First-principles data

TiSi2O6 (C222) / PBE / formation energy per atom: -2.86 eV atom⁻¹
CdGeNSb (P3m1) / PBE / formation energy per atom: 0.27 eV atom⁻¹
In3AsSb2 (Cc), P1 order with 56% unlike pairs / PBE / formation energy per atom: -0.15 eV atom⁻¹
SnPb4SeTe4 (R3m) / AM05 (remark: doubtful: it includes the strain energy of another functional's geometry) / formation energy per atom: -0.38 eV atom⁻¹
TaWC₂ (P4/mmm) / SCAN / formation energy per atom: -0.12 eV atom⁻¹
ZrTiSi₂ (Pmn2₁) / PBE / formation energy per atom: -0.84 eV atom⁻¹
SnWTe₈ (P422) / PBE / formation energy per atom: 0.05 eV atom⁻¹
Hf₃Zr₃TiN₇ (I4mm) / PBE / formation energy per atom: -1.74 eV atom⁻¹
HfNi₆Ge₄Si₂ (P6/mmm) / PBE / formation energy per atom: -0.44 eV atom⁻¹
Zn₃S₂Te (I-4m2) / PBE / formation energy per atom: -0.65 eV atom⁻¹
zinc-blende GaAs (F-43m) / PET-OMAD-S (machine-learned potential) / formation energy per atom: -0.31 eV atom⁻¹ [experiment: formation enthalpy -71 kJ/mol, or -0.368 eV/atom (298 K)]
WMoSe6 (P4/mmm) / r2SCAN (remark: doubtful: it includes the strain energy of another functional's geometry) / formation energy per atom: 0.18 eV atom⁻¹